Calculated properties

According to GGA-PBEsol, Ga2AlP2Sb (Cm) has an electron band mass of 0.24 m0. At the r2SCAN+rVV10 level, a 2D sheet of Sn2InSbTe5 (Cmc21) (1-layer slab) shows an electron band mass of 0.43 m0. According to GGA-PBEsol, Ga6P5Sb (Cm) (remark: doubtful) has an electron band mass of 0.25 m0. At the mTASK level, Zn3CdSTe3 (R3m) shows an electron band mass of 0.17 m0.